MnPSe3 in R-3, at 2 GPa; HSE; net spin moment: 0.0 μB/atom
Li5Cl4Br in Immm, at 7.5 GPa; GGA-PBEsol; longest Br bond length in the first coordination shell: 2.524 Å; change in cell volume: -14.59 %
Cr2W3N5 in P-6m2; rSCAN (remark: doubtful); near-EF spin polarization: 39.80 %; largest on-site spin moment: 1.722 μB
PdPtI4 in Pc; GGA-PBEsol (remark: doubtful); effective mass of electrons: 0.49 m₀
rhombohedral BaMgSe2 in No. 166; PBE+D4 (remark: doubtful); lowest optical phonon frequency at Γ (imaginary shown as negative): 96.79 cm^-1
GeTi3O8 in Pmmm; PBE+U; calculated bandgap energy: 1.6 eV
1T-tin(IV) selenide in No. 164, biaxially strained by -0.5% in the (0001) plane; DFT-LDA; lowest optical phonon frequency at Γ (imaginary shown as negative): 128.5 cm^-1
monoclinic CdHg2Te3 in No. 5; GGA-PBE; shortest Te–X distance (X in the first shell): 2.716 Å; longest Te bond length in the first coordination shell: 2.954 Å
monoclinic Cu2SnS3 (dicopper tin trisulfide) in No. 9, biaxially strained by -2% in the (001) plane; GGA-PBE; E_strain: 6.965 meV per atom; average of the two in-plane principal stresses (tension taken as positive): -2.627 GPa
tetragonal Al3As4Ga in No. 115; GGA-PBE; lowest optical phonon frequency at Γ (imaginary shown as negative): 73.18 cm^-1
monoclinic La2PbS6Sn in No. 14; GGA-PBEsol; cell length a: 9.769 Å; lattice constant b: 6.693 Å; lattice constant c: 7.480 Å; calculated density: 5.406 g/cm3; mean nearest-neighbour distance: 2.656 Å; ∠(a, c) of the conventional cell: 90.39 °
monoclinic N7Ti6Zr in No. 12, biaxially strained by +1.5% in the (001) plane; GFN1-xTB (tight binding); E_strain: 6.034 meV per atom; average of the two in-plane principal stresses (tension taken as positive): 5.774 GPa